DFT results

Task: estimate the DFT (r2SCAN) result for T′-La2CuO4 in I4/mmm, no. 139 (biaxially strained by +3% in the (110) plane).
Answer: lowest ω_opt(Γ) (< 0 if imaginary) 102.6 cm⁻¹

Q: What does DFT-PBEsol give for Eu2Cu2SiGe in P-6m2, no. 187?
A: The formation enthalpy is -0.5 eV per atom.